Simulation summary

Within DFT (r2SCAN), the (110) surface of zinc-blende GaP (F-43m) (7.7 Å film) is found to have a computed band gap Eg of 1.50 eV. Experiment gives bulk GaP (F-43m) a band gap of 2.26 eV (approximate).
Within r2SCAN+SOC, F_O (next to 2 Ir and 1 Ti) in TiIrO4 (Cmmm) (1 of 16 replaced) is found to have an average DOS within approximately ±0.4 eV of the Fermi level of 0.320 states/eV per atom.
Within TPSS, Ga substituting for Ge (next to 1 Ge and 3 Si) in SnGe2Si5 (P3m1) (1 in 8) (remark: doubtful: it includes the strain energy of another functional's geometry) is found to have a substitution energy E_sub of -0.13 eV.
InGaSb2 (Pmn21) was studied in PBEsol+D3(BJ) (remark: doubtful: it includes the strain energy of another functional's geometry), where its formation energy per atom equals 0.02 eV per atom.